DFT results

Compound  Symmetry  System  Theory  Remark  Result
tetragonal Ni<sub>5</sub>SnGe  P4/mmm, #123  Si<sub>Ge</sub>, sublattice concentration 1/4  PBEsol  -  substitution energy -0.75 eV
monoclinic Mg<sub>2</sub>Cd<sub>3</sub>Zn<sub>3</sub>O<sub>8</sub>  Pm, #6  -  GW (G₀W₀@r2SCAN)  -  calculated widest gap near the Fermi level 1.765 eV; calculated gap between filled and empty levels 1.765 eV
hexagonal In<sub>2</sub>BiSb<sub>3</sub>  P-6m2, #187  -  LDA  doubtful: it includes the strain energy of another functional's geometry  energy of mixing from InBi2 and InSb2 in the P6/mmm structure 3.778 meV/atom
monoclinic Mg<sub>5</sub>Pd<sub>6</sub>Sn  P2/m, #10  Zn<sub>Pd</sub> (next to 7 Mg, 6 Pd and 1 Sn), sublattice concentration 1/12  SevenNet-0 (machine-learned potential)  doubtful  substitution energy 1.06 eV